Computed values

Calculations on ReWMo2P4I4 (Pm) with optB86b-vdW (remark: doubtful: the cell and its end members may not have kept one structure) yield a mixing energy relative to WMoP₂I₂ and ReMoP₂I₂ in the Pmc21 structure of -1.497 meV per atom.